DFT results

| Formula | Symmetry | Case | Method | Remark | Bond angle O-O-O [degrees] |
|---|---|---|---|---|---|
| quartz (silica) | P3₂21, #154 | complex of a C atom occupying a Si lattice site and a Si-site vacancy, charge 0, C1 symmetry, atom: the defect's O, with 2 O as neighbours | r2SCAN meta-GGA | may depend on the cell's size and k-points | 107 |